Ag-In-Bi compound AgInBi in No. 71
functional: r2SCAN+rVV10
Fermi-level DOS including spin-orbit effects: 0.41 per eV per atom